Computed values

Q: What does rev-vdW-DF2 give for the band of the Si-O stretch of OH bonded to Si (the lower in wavenumber of 2 such; 3 modes per cell) at the reacting site before the step O-H* + HfCl4 → O-HfCl3* + HCl on α-quartz SiO2(10-10) with 7.6 vicinal silanols per nm² (1.3 nm² cell) (remark: not checked against measurements)?
A: The IIR per cell (E ⊥ surface) is 23 km/mol.

Q: What does rev-vdW-DF2 give for the band of the Si-H stretch of SiH bonded to Ge and two Si (one mode per cell) beside the reacting site before the step SiH4(g) → SiH3* + H* (at two bonded surface atoms (bare Ge and bare Ge)) on Si(110) covered with hydrogen except at the reacting site (computational cell 1.3 nm² in area) (remark: not checked against measurements)?
A: The IIR per cell (E ⊥ surface) is 10 km/mol.

Q: What does r2SCAN+rVV10 give for the band of the O-H stretch of hydrogen-bonded OH bonded to Ga and In (one mode per cell) at the reacting site before the step O-H* + O-SiH2(NHtBu)* → (O)2SiH2* + tBuNH2 (earlier: SiH2(NHtBu)2 binds at O-H and loses NHtBu as tBuNH2) on a-InGaZnO4 surface at a coverage of 6.9 OH/nm² (computational cell 1.2 nm² in area) (remark: not checked against measurements; one small patch, and a learned potential made the glass)?
A: The IIR per cell (E ⊥ surface) is 180 km/mol.

Task: estimate the rev-vdW-DF2 result for the band of the skeletal bend at CH bonded to two C and Hf (the lower in wavenumber of 2 such; 2 modes per cell) at the reacting site after the step N-H* + HfCp(NMe2)3 → N-Hf(C5H5)(NMe2)2* + HNMe2 on β-Si3N4(0001) functionalized with NH2 at 6.0/nm² and NH at 6.0/nm² (computational cell 1.5 nm² in area) (remark: not checked against measurements; the product may have lower forms).
Answer: IIR per cell (E ⊥ surface) 1.3 km/mol

Task: estimate the rev-vdW-DF2 result for the band of the O-H stretch of OH bonded to two Hf (the lower in wavenumber of 2 such; one mode per cell) at the reacting site after the step O-HfCl3* + H2O → O-HfCl2(OH)* + HCl (earlier: HfCl4 binds at O-H and loses Cl as HCl) on a-HfO2 surface at a coverage of 6.7 OH/nm² (computational cell 1.2 nm² in area) (remark: not checked against measurements; one small patch, and a learned potential made the glass; the product may have lower forms).
Answer: IIR per cell (E ⊥ surface) 12 km/mol

Task: estimate the DFT-PBEsol result for the band of the umbrella of CH3 bonded to three Ru (one mode per cell) at the reacting site after the step NMe2* → NMe* + CH3* (earlier: NMe2 is adsorbed alone) on pristine Ru(0001) (computational cell 1.0 nm² in area) (remark: not checked against measurements; the product may have lower forms).
Answer: IIR per cell (E ⊥ surface) 20 km/mol